Calculations on Cd on Hf's site in monoclinic HfO2 (P21/c) (net spin 1 μB at charge +1 and 0 μB at charge 0) with DFT-r2SCAN (remark: the same atoms are lower as another defect; this method missed its lab check) yield a transition level above valence band (+1/0) of 0.06 eV and a transition level below conduction band (+1/0) of 4.52 eV.